DFT results

bare W(110) vs. amorphous Si₃N₄ (4.3 nm⁻² NH₂, 4.3 nm⁻² NH), initial uptake of tetrakis(tert-butoxo)hafnium after the inhibitor bis(dimethylamino)dimethylsilane (100 Pa; a layer with a one-molecule gap in each cell wherever it stays), precursor at 10 Pa; transition-state theory on optB88-vdW//r2SCAN+rVV10 (no better than guessing on published processes) (remark: r2SCAN+rVV10 missed its lab check on sticking probabilities; first steps on ideal surfaces, not a film's selectivity; one patch of a glass that a learned potential made; the slab has a lower form; this approach missed its lab check on selectivity; uptake on W(110) is rough); log10 of the relative uptake rate on W(110) versus Si₃N₄ at 150 °C: -7.0; log10 of the relative uptake rate on W(110) versus Si₃N₄ at 250 °C: -7.5; log10 of the relative uptake rate on W(110) versus Si₃N₄ at 350 °C: -6.6